First-principles data

Q: What does optB88-vdW//rev-vdW-DF2 give for the reaction Zn(C2H5)(dmap)* → Zn(dmap)* + C2H5* on Ni(111) (dmap: 1-dimethylamino-2-propoxide) (remark: the same calculation in rev-vdW-DF2 missed its lab check)?
A: The activation energy from the adsorbed reactant is 0.34 eV and the transition-state energy referenced to the vapor-phase reactant is -2.11 eV.

Q: What does LAK on r2SCAN geometries give for an O atom (bonded to 2 In and 3 Zn; to 2 In and 2 Zn without the defect; 3.75 Å from the defect) at interstitial H (charge +1; as a hydroxyl; nearest metals Zn at 2.4 Å, Zn at 2.5 Å, In at 2.6 Å, Ga at 2.9 Å and In at 3.0 Å) in melt-quenched amorphous InGaZnO4 (quench rate 3 K/ps) (remark: such values missed their lab check; a learned potential made the glass; includes a lasting rearrangement of the glass)?
A: The ¹⁷O QCC (C_Q) is 2.29 MHz.

Task: estimate the PBEsol on r2SCAN+rVV10 geometries result for a freestanding ZrO2 membrane with (112) faces and 3 cation layers, derived from the tetragonal P42/nmc polymorph (pristine surface, fixed symmetry, indexed using lattice parameters 3.6, 3.6 and 5.2 Å) (remark: not checked against measurements).
Answer: ΔE_bulk of the parent phase relative to the m-phase (P21/c) 78.7 meV per cation

Q: What does transition-state theory on HSE06-D3(BJ)//r2SCAN+rVV10 with a CCSD(T) cluster correction give for the etch step (*N)2(*NH)SiF + CH3F(g) → (*N)2SiF2 + *NH(CH3) (CH3F breaking the Si-N back bond (to *NH)) on (0001) surface of β-Si3N4 terminated by F (6.0 nm⁻²) and NH (6.0 nm⁻²) (supercell cross-section 1.50 nm²) (remark: r2SCAN+rVV10 missed its lab check on barriers; a lower path may exist)?
A: The log10 of the reaction rate per free site in s⁻¹ from the gas phase at 1 Torr and 25 °C is -62.5, the log10 of the reaction rate per free site in s⁻¹ from the gas phase at 1 Torr and 250 °C is -35.1, the log10 of the reaction rate per free site in s⁻¹ from the gas phase at 1 Torr and 600 °C is -20.3, the common logarithm of the rate coefficient in s⁻¹ for crossing the barrier from the adsorbed state at 25 °C is -57.3, the common logarithm of the rate coefficient in s⁻¹ for crossing the barrier from the adsorbed state at 250 °C is -28.1 and the common logarithm of the rate coefficient in s⁻¹ for crossing the barrier from the adsorbed state at 600 °C is -12.5.

Q: What does PBE0-D3(BJ)//ωB97X-D3(BJ) give for the gas-phase dissociative ionization e⁻ + BMeCl2 → BCl2⁺ + CH3 + 2 e⁻ (remark: not checked against measurements)?
A: The E_th (thermochemical, 0 K) is 11.85 eV.

Q: What does LAK on r2SCAN geometries give for an H atom (neighbours Zn at 1.69 Å (which has 3 O), Zn at 1.71 Å (3 O); nearest O at 2.89 and 2.91 Å) at an O vacancy holding one H (charge -1; as H on metal; the missing O was bonded to 1 Ga and 3 Zn; nearest metals Zn at 1.7 Å, Zn at 1.8 Å, Zn at 2.3 Å, Ga at 2.8 Å and In at 3.5 Å) in amorphous In-Ga-Zn oxide (In:Ga:Zn = 1:2:1) (remark: such values missed their lab check, which had only other elements; a learned potential made the glass; metals trap two of the electrons, and in HSE06 such forms are almost never as stable as charge +1)?
A: The C_Q(²H) is 0.054 MHz and the EFG asymmetry parameter η is 0.54.

Q: What does HISS give for a stack of Al2O3 on In-terminated InAs(001) (interface 1, the upper cation-terminated (001) face of InAs against Al2O3) (remark: one small model of the interface; the same calculation in HSE06 missed its lab check)?
A: The valence band offset, E_VBM(InAs) − E_VBM(a-Al2O3) is 2.85 eV and the ΔE_C = E_C(a-Al2O3) − E_C(InAs) is 3.10 eV.

Q: What does DFT (r2SCAN) give for S at the Σ5 (001) twist grain boundary in fcc Cu (one solute atom per 0.64 nm²) (remark: not checked against measurements)?
A: The E(solute at its most stable site on either fracture surface) − E(solute on a substitutional site in bulk Cu) is -2.83 eV.